Ru (P6_3/mmc), impurity-diffusion jump of one aluminum atom into a neighboring ruthenium vacancy, 2.7 Å jump with fractional vector 1, 1, 0
functional: r²SCAN
remark: not checked against measurements
migration energy Em: 0.84 eV

Ta (Im-3m), impurity-diffusion jump of one copper atom into a neighboring tantalum vacancy, 2.86 Å jump with fractional vector 0.5, 0.5, 0.5
functional: RPBE
remark: not checked against measurements
migration energy Em: 0.65 eV